Computed values

tetragonal FeRh2In in P4/mmm, tetragonal, under an applied pressure of 12 GPa by r²SCAN+SOC → calculated band gap 0.00 eV
Pb2Ge3SeTe4 in Imm2 by GGA-PBEsol → calculated band gap 0.19 eV
hexagonal NiAl2 in P-62m, hexagonal by GGA-PBEsol → calculated band gap 0.00 eV
rhombohedral MgTe in R-3m, rhombohedral, +2% strain along the [11-20] axis, no transverse cell relaxation by r²SCAN+rVV10 → calculated band gap 2.38 eV [measured: unstrained MgTe (phase not stated): band gap = 3.49 eV]
Ga5P4Sb in R3m by evGW0@r²SCAN → calculated band gap 0.97 eV
trigonal Y2Se3 in P-3m1, trigonal by HSE06 → calculated band gap 1.78 eV
monoclinic AlInGaBAs4 in Pm, monoclinic, under an applied pressure of 3 GPa by HSE06 → calculated band gap 0.97 eV
ScZn2NiB in P4/mmm by HSEsol → calculated band gap 0.00 eV
WSTe in P-3m1, +0.8% biaxial strain in the (0001) plane by r²SCAN+D3(BJ) → calculated band gap 0.43 eV
Te2Se in P63mc, at 6 GPa by BEEF-vdW → calculated band gap 0.26 eV
rhombohedral In6NP4As in R3, rhombohedral by HSE06 → calculated band gap 0.45 eV
cubic LiTaRuPb in F-43m, cubic by MS2 → calculated band gap 0.83 eV